Formula  Symmetry  System  Functional  Remark  Result
LuAg2  I4/mmm  geometry optimized at the r²SCAN level  LAK  -  ballistic conductance per unit area across the (001) plane 0.448 ×10¹⁵ S/m²; ballistic conductance per unit area across the (100) plane 0.440 ×10¹⁵ S/m²; ballistic conductance per unit area across the (110) plane 0.482 ×10¹⁵ S/m²; ballistic conductance per unit area across the (101) plane 0.459 ×10¹⁵ S/m²; ballistic conductance per unit area across the (111) plane 0.475 ×10¹⁵ S/m²
ScBe5  P6/mmm  r2SCAN structure  r2SCAN  -  ballistic conductance per unit area across the (0001) plane 0.584 ×10¹⁵ S/m²; ballistic conductance per unit area across the (10-10) plane 0.600 ×10¹⁵ S/m²; ballistic conductance per unit area across the (11-20) plane 0.624 ×10¹⁵ S/m²; ballistic conductance per unit area across the (10-11) plane 0.657 ×10¹⁵ S/m²
A15 Mo3Pt  Pm-3n  r2SCAN structure  PBEsol  the lattice has imaginary phonons at 295 K in one or more functionals  ballistic conductance per unit area across the (001) plane 0.742 ×10¹⁵ S/m²; ballistic conductance per unit area across the (110) plane 0.819 ×10¹⁵ S/m²; ballistic conductance per unit area across the (111) plane 0.866 ×10¹⁵ S/m²
Y3Os8B6  Fmmm  relaxed using the r2SCAN functional, a the shortest axis and c the longest  HSE06  -  ballistic conductance per unit area across the (001) plane 0.415 ×10¹⁵ S/m²; ballistic conductance per unit area across the (100) plane 0.450 ×10¹⁵ S/m²; ballistic conductance per unit area across the (010) plane 0.358 ×10¹⁵ S/m²; ballistic conductance per unit area across the (110) plane 0.428 ×10¹⁵ S/m²; ballistic conductance per unit area across the (101) plane 0.447 ×10¹⁵ S/m²; ballistic conductance per unit area across the (011) plane 0.385 ×10¹⁵ S/m²
LaIrIn5  P4/mmm  geometry optimized at the r²SCAN level  HSE06  -  ballistic conductance per unit area across the (001) plane 0.310 ×10¹⁵ S/m²; ballistic conductance per unit area across the (100) plane 0.400 ×10¹⁵ S/m²; ballistic conductance per unit area across the (110) plane 0.434 ×10¹⁵ S/m²; ballistic conductance per unit area across the (101) plane 0.393 ×10¹⁵ S/m²; ballistic conductance per unit area across the (111) plane 0.418 ×10¹⁵ S/m²
BaPt4Ge12  Im-3  geometry optimized at the r²SCAN level  r2SCAN+SOC  -  ballistic conductance per unit area across the (001) plane 0.342 ×10¹⁵ S/m²; ballistic conductance per unit area across the (110) plane 0.344 ×10¹⁵ S/m²; ballistic conductance per unit area across the (111) plane 0.345 ×10¹⁵ S/m²
Li2Ni12P7  P-6  geometry optimized at the r²SCAN level  PBEsol  -  ballistic conductance per unit area across the (0001) plane 0.544 ×10¹⁵ S/m²; ballistic conductance per unit area across the (10-10) plane 0.333 ×10¹⁵ S/m²; ballistic conductance per unit area across the (11-20) plane 0.333 ×10¹⁵ S/m²; ballistic conductance per unit area across the (10-11) plane 0.508 ×10¹⁵ S/m²
Ni2VGa  Fm-3m  geometry optimized at the r²SCAN level  HSE06  the lattice has imaginary phonons at 295 K in one or more functionals  ballistic conductance per unit area across the (001) plane 0.623 ×10¹⁵ S/m²; ballistic conductance per unit area across the (110) plane 0.648 ×10¹⁵ S/m²; ballistic conductance per unit area across the (111) plane 0.675 ×10¹⁵ S/m²
Ca2Cu6P5  I4/mmm  r2SCAN structure  PBEsol  -  ballistic conductance per unit area across the (001) plane 0.191 ×10¹⁵ S/m²; ballistic conductance per unit area across the (100) plane 0.293 ×10¹⁵ S/m²; ballistic conductance per unit area across the (110) plane 0.295 ×10¹⁵ S/m²; ballistic conductance per unit area across the (101) plane 0.293 ×10¹⁵ S/m²; ballistic conductance per unit area across the (111) plane 0.295 ×10¹⁵ S/m²
Na3Pt4Ge4  I-43m  geometry optimized at the r²SCAN level  HSE06  -  ballistic conductance per unit area across the (001) plane 0.296 ×10¹⁵ S/m²; ballistic conductance per unit area across the (110) plane 0.292 ×10¹⁵ S/m²; ballistic conductance per unit area across the (111) plane 0.303 ×10¹⁵ S/m²
LuPtAs  P63/mmc  r2SCAN structure  r2SCAN  -  ballistic conductance per unit area across the (0001) plane 0.353 ×10¹⁵ S/m²; ballistic conductance per unit area across the (10-10) plane 0.186 ×10¹⁵ S/m²; ballistic conductance per unit area across the (11-20) plane 0.180 ×10¹⁵ S/m²; ballistic conductance per unit area across the (10-11) plane 0.213 ×10¹⁵ S/m²
LiCaSn  P-6m2  geometry optimized at the r²SCAN level  LAK  -  ballistic conductance per unit area across the (0001) plane 0.181 ×10¹⁵ S/m²; ballistic conductance per unit area across the (10-10) plane 0.222 ×10¹⁵ S/m²; ballistic conductance per unit area across the (11-20) plane 0.227 ×10¹⁵ S/m²; ballistic conductance per unit area across the (10-11) plane 0.223 ×10¹⁵ S/m²
ScRh6P4  P-6  geometry optimized at the r²SCAN level  r2SCAN+SOC  -  ballistic conductance per unit area across the (0001) plane 0.351 ×10¹⁵ S/m²; ballistic conductance per unit area across the (10-10) plane 0.148 ×10¹⁵ S/m²; ballistic conductance per unit area across the (11-20) plane 0.153 ×10¹⁵ S/m²; ballistic conductance per unit area across the (10-11) plane 0.307 ×10¹⁵ S/m²
Cu2TiAl  Fm-3m  -  PBEsol  not checked against measurements  ballistic conductance per unit area across the (001) plane 0.613 ×10¹⁵ S/m²; ballistic conductance per unit area across the (110) plane 0.654 ×10¹⁵ S/m²; ballistic conductance per unit area across the (111) plane 0.697 ×10¹⁵ S/m²; ⟨G/A⟩ in the ballistic limit, averaged over all plane normals 0.661 ×10¹⁵ S/m²
LuAuGe  P63mc  geometry optimized at the r²SCAN level  HSE06  -  ballistic conductance per unit area across the (0001) plane 0.0386 ×10¹⁵ S/m²; ballistic conductance per unit area across the (10-10) plane 0.0604 ×10¹⁵ S/m²; ballistic conductance per unit area across the (11-20) plane 0.0625 ×10¹⁵ S/m²; ballistic conductance per unit area across the (10-11) plane 0.0573 ×10¹⁵ S/m²
CrB4  Immm  relaxed using the r2SCAN functional, a the shortest axis and c the longest  r2SCAN  the lattice has imaginary phonons at 295 K in one or more functionals  ballistic conductance per unit area across the (001) plane 0.216 ×10¹⁵ S/m²; ballistic conductance per unit area across the (100) plane 0.107 ×10¹⁵ S/m²; ballistic conductance per unit area across the (010) plane 0.256 ×10¹⁵ S/m²; ballistic conductance per unit area across the (110) plane 0.162 ×10¹⁵ S/m²; ballistic conductance per unit area across the (101) plane 0.146 ×10¹⁵ S/m²; ballistic conductance per unit area across the (011) plane 0.238 ×10¹⁵ S/m²